Within r2SCAN+U+rVV10, a (001) slab of triclinic As₂Co₂Cs₂Ni₅O₁₄ [#2] is found to have an ionization potential of 2.80 eV.